Calculations on the first transition state in the aqueous cleavage of the Ti-N bond of Ti(NH2)3-NHTi(NH2)3 (a cluster model of a nitrogen-rich nitride of Ti) by HF2⁻ (3 further explicit waters, etchant at 1 mol/L, a path on which the metal first binds the new group; at this point: Ti-F forms) with ωB97M-V/SMD//B3LYP-D4 yield a Wiberg bond order (WBO) of the titanium–nitrogen bond to the leaving group of 0.47, an intrinsic atomic orbital partial charge on the central titanium atom of 1.29 e, a q_IAO(leaving N) of -0.93 e and a forming-bond Ti–F Wiberg index of 0.06.
With ωB97M-V/SMD//B3LYP-D4, we obtain for the intermediate in the aqueous cleavage of the Ti-N bond of Ti(OOH)(OH)2-NHTi(OH)3 (a cluster model of titanium nitride in peroxide) by HF with H3O⁺ (3 further explicit waters, etchant at 1 mol/L, its parts already together, a path on which the metal first binds the new group; at this point: with the bond whole and a new group other than water on the metal) a Wiberg bond order (WBO) of the titanium–nitrogen bond to the leaving group of 0.37, an intrinsic atomic orbital partial charge on the central titanium atom of 1.50 e, a q_IAO(leaving N) of -0.92 e and a Wiberg bond order of the new Ti–F bond of 0.72.
With ωB97M-V/SMD//B3LYP-D4, we obtain for the second transition state in the aqueous cleavage of the Ti-N bond of Ti(OH)3-NH2 (a cluster model of the oxidised surface of a nitride of Ti) by HCl (3 further explicit waters, etchant at 1 mol/L, its parts already together, a path on which the metal first binds the new group; at this point: 2 H transfers) a Wiberg bond order (WBO) of the titanium–nitrogen bond to the leaving group of 0.74, an intrinsic atomic orbital partial charge on the central titanium atom of 1.46 e and a q_IAO(leaving N) of -0.92 e.
With ωB97M-V/SMD//B3LYP-D4, we obtain for Ti(OH)₃–NH₂ in an aqueous environment (before any attack on the bond shown by the dash, its lowest tautomer has a proton moved) a Wiberg bond order (WBO) of the titanium–nitrogen bond to the leaving group of 0.42, an intrinsic atomic orbital partial charge on the central titanium atom of 1.43 e, a q_IAO(leaving N) of -0.80 e, an E(HOMO) of -11.092 eV and a lowest unoccupied molecular orbital (LUMO) energy (state may be diffuse) of 0.663 eV.
Calculations on the second intermediate in the aqueous cleavage of the Ti-N bond of Ti(OH)3-NHTi(OH)3 (a cluster model of the oxidised surface of a nitride of Ti) by Cl⁻ (3 further explicit waters, etchant at 1 mol/L, a path on which the metal first binds the new group; at this point: with the bond whole and a new group other than water on the metal) with ωB97M-V/SMD//B3LYP-D4 yield a Wiberg bond order (WBO) of the titanium–nitrogen bond to the leaving group of 0.46, an intrinsic atomic orbital partial charge on the central titanium atom of 1.32 e, a q_IAO(leaving N) of -0.95 e and a Wiberg bond order of the new Ti–Cl bond of 0.61.
Calculations on the transition state in the aqueous cleavage of the Ti-N bond of Ti(OH)3-NHTi(OH)3 (a cluster model of the oxidised surface of a nitride of Ti) by water (helped by NH3) (3 further explicit waters, etchant at 1 mol/L, hydrolysis; at this point: Ti-N breaks) with ωB97M-V/SMD//B3LYP-D4 yield a Wiberg bond order (WBO) of the titanium–nitrogen bond to the leaving group of 0.07, an intrinsic atomic orbital partial charge on the central titanium atom of 1.51 e and a q_IAO(leaving N) of -0.93 e.
Calculations on the second intermediate in the aqueous cleavage of the Ti-N bond of Ti(OOH)(OH)2-NHTi(OH)3 (a cluster model of titanium nitride in peroxide) by HO2⁻ (keeping its O-O bond) (3 further explicit waters, etchant at 1 mol/L, a path on which the metal first binds the new group; at this point: with the bond whole and a new group other than water on the metal) with ωB97M-V/SMD//B3LYP-D4 yield a Wiberg bond order (WBO) of the titanium–nitrogen bond to the leaving group of 0.54, an intrinsic atomic orbital partial charge on the central titanium atom of 1.39 e and a q_IAO(leaving N) of -0.97 e.
With ωB97M-V/SMD//B3LYP-D4, we obtain for the intermediate in the aqueous cleavage of the Ti-N bond of Ti(OH)3-NHTi(OH)3 (a cluster model of the oxidised surface of a nitride of Ti) by HF with H3O⁺ (3 further explicit waters, etchant at 1 mol/L, its parts already together, a path on which the metal first binds the new group; at this point: with the bond whole and a new group other than water on the metal) a Wiberg bond order (WBO) of the titanium–nitrogen bond to the leaving group of 0.62, an intrinsic atomic orbital partial charge on the central titanium atom of 1.58 e, a q_IAO(leaving N) of -0.93 e and a Wiberg bond order of the new Ti–F bond of 0.72.